Calculated properties

Calculations on HfSi2 (P6222) with LDA yield a calculated band gap of 0.0 eV. Measurements on HfSi2 (Cmcm) find a band gap of 0 eV (metallic, no gap). Calculations on a (110) slab of PdCoV2 (P4/mmm, #123) (7.4-Å-thick slab) with r2SCAN+rVV10 yield a calculated band gap of 0.0 eV. Calculations on the (11-20) surface of YbZn2As2 (P-3m1) (6.2 Å film) with r2SCAN+SOC yield a calculated band gap of 0.0 eV. Calculations on Zr4CSb2As (P-3m1) with HSE06 yield a calculated band gap of 0.0 eV.